First-principles data

ordered Ti₂Al₀.₅Ga₀.₅O (P6̄m2), (1,1) superlattice / SevenNet-0 (machine-learned potential) / bulk elastic modulus: 136 GPa
MoSi2-type Au₂Al (I4/mmm) / EAM (force field) / atomic volume: 17 Å³ per atom
ordered In₀.₅Al₀.₅Sb (P6₃mc) / MS0 / average DOS within approximately ±0.4 eV of the Fermi level: 0.341 states/eV per atom
Fe4Ti2SiGe (P4/mmm), 1 + 1 superlattice / HSE06 / calculated Eg: 1.9 eV
Mn₁₀FeCo (Cmmm), (2,2) superlattice / r²SCAN (remark: doubtful: it relaxed to a cell whose proportions differ from the given one's by over 8%) / formation energy per atom: 0.1 eV atom⁻¹
Ti₃Mn₃O (P31m), (1,1) superlattice / PBEsol / ρ_calc: 5.927 g cm⁻³ / ⟨dNN⟩: 2.012 angstrom / cell parameter a: 4.880 angstrom / unit-cell parameter c: 4.407 angstrom / mean shortest distance from Ti to any other atom: 2.003 angstrom / mean shortest distance from Mn to any other atom: 2.023 angstrom
CoCuF₄ (Cmmm), (1,1) superlattice / PBEsol / atomic volume: 11 Å³ per atom
ZrVPt4Ga2 (P-6m2), 1 + 1 superlattice / r²SCAN / atomic volume: 16 Å³ per atom
Y2C3N6 (C2/m) / r²SCAN / cell parameter a: 14.29 angstrom / lattice parameter b: 3.775 angstrom / unit-cell parameter c: 5.224 angstrom / ρ_calc: 3.528 g cm⁻³ / ⟨dNN⟩: 1.426 angstrom / β (conventional cell): 95.91 degrees
Sr2LiCuP2 (Pmm2), 1 + 1 superlattice / HSE12 / calculated Eg: 0.8 eV
Mg₂Cd₄S₄TeSe (Cm) / PET-OMat-S (machine-learned potential) / formation energy per atom: -0.8 eV atom⁻¹
NbSe (P6̄m2) / PET-OMat-S (machine-learned potential) / atomic volume: 18 Å³ per atom
Li₂LaYCu₄P₄ (P3̄m1), (2,2) superlattice / r²SCAN / formation energy per atom: -0.9 eV atom⁻¹
AuAg₂S₂ (I4/mmm) / RPA@r2SCAN (remark: doubtful: it includes the strain energy of another functional's geometry) / formation energy per atom: -0.1 eV atom⁻¹
Ba₄Sr₆PdPt (Pmmm), (1,1) superlattice / r²SCAN / formation energy per atom: -0.3 eV atom⁻¹
B₂AsP (P4̄m2), (3,3) superlattice / HSE06 / atomic volume: 13 Å³ per atom
Cu₃Ni₃C₂ (R32), (1,1) superlattice / RPA@r2SCAN / formation energy per atom: 0.3 eV atom⁻¹
Eu₂Li₂Te₂HF (P4̄m2), (1,1) superlattice / mBEEF / net magnetic moment μ: 1.8 μ_B/atom
Ca₂CuZn₄Ge₃ (P4̄m2) / HSE06 / atomic volume: 19 Å³ per atom
ordered Cd₀.₅Hg₀.₅SnSe (Pmma), (2,2) superlattice / r2SCAN-L (remark: doubtful) / average DOS within approximately ±0.4 eV of the Fermi level: 0.163 states/eV per atom
AgAuP₂O₄ (Pm), (1,1) superlattice / r2SCAN+D3(BJ) / atomic volume: 15 Å³ per atom
PdRhAl₄ (P4/mmm), (1,1) superlattice / WC / calculated Eg: 0.0 eV
BaSrCuO3 (Pmmn), 2 + 2 superlattice / MACE-MPA-0 (machine-learned potential) / bulk elastic modulus: 89 GPa
MnCoFe₆Pd₂Ni₂ (Pm), (2,2) superlattice / r²SCAN / average DOS within approximately ±0.4 eV of the Fermi level: 0.727 states/eV per atom / spin polarization P close to the Fermi level: -61.48 % / maximum atom-resolved spin moment: 3.340 μ_B